{"formula": "CdTe(100) grown on Cu2HgSiS4(110)", "xc": "r2SCAN+rVV10", "work of separation [J/m²]": 0.35, "shortest distance across [Å]": 2.67, "interface dipole [eV]": -0.19}
{"formula": "Al3Sc(111) on B-ended TiB2(0001) (aluminium diboride structure)", "xc": "r2SCAN+rVV10", "work of separation [J/m²]": 3.70, "work of adhesion (at most twice the metal's surface energy) [J/m²]": 3.00, "contact angle [degrees]": 0, "spacing [Å]": 1.94}
{"formula": "TaN(10-11) (P-6m2) grown on Ge2Sb2Te5(0001)", "xc": "r2SCAN+rVV10", "remark": "this method failed a lab check: work of separation", "work of separation [J/m²]": 1.76}
{"formula": "InAs(110) grown on AgAlTe2(110)", "xc": "r2SCAN+rVV10", "work of separation [J/m²]": 1.07, "shortest distance across [Å]": 2.45, "interface dipole [eV]": -0.14}
{"formula": "TaSe3(001) grown on MoP(10-10)", "xc": "r2SCAN+rVV10", "work of separation [J/m²]": 0.47, "shortest distance across [Å]": 2.36, "contact potential [eV]": 0.17}
{"formula": "Im-3m Mo(111) on Fdd2 Sr3As4(010)", "xc": "r2SCAN+rVV10", "remark": "this method failed a lab check: work of separation", "work of separation [J/m²]": 2.47}
{"formula": "F-43m CuBr(110) on P-4m2 AlInP2(100) [zincblende (110)], fit 3", "xc": "r2SCAN+rVV10", "work of separation [J/m²]": 0.91, "shortest distance across [Å]": 2.15, "interface dipole [eV]": -0.55}
{"formula": "P4/mmm TiAlN2(001) [rock salt (100)] on P63/mmc MoSe2(0001)", "xc": "r2SCAN+rVV10", "remark": "this method failed a lab check: work of separation", "work of separation [J/m²]": 1.16}
{"formula": "NiSi2(111) grown on Ca2SiO4(100)", "xc": "r2SCAN+rVV10", "remark": "this method failed a lab check: work of separation", "work of separation [J/m²]": 0.80}
{"formula": "Sn(100) on BaO(110) (rock salt structure)", "xc": "r2SCAN+rVV10", "remark": "this method failed a lab check: a work of adhesion's change between two substrates", "work of separation [J/m²]": 1.17, "work of adhesion (at most twice the metal's surface energy) [J/m²]": 1.17, "contact angle [degrees]": 12}
{"formula": "Sb2Se3(100) grown on Ba3As2O8(01-12)", "xc": "r2SCAN+rVV10", "work of separation [J/m²]": 0.38, "shortest distance across [Å]": 2.30, "interface dipole [eV]": 1.06}
{"formula": "P4/mcc NbTe4(100) on F-43m YPtSb(110)", "xc": "r2SCAN+rVV10", "remark": "this method failed a lab check: work of separation", "work of separation [J/m²]": 1.00}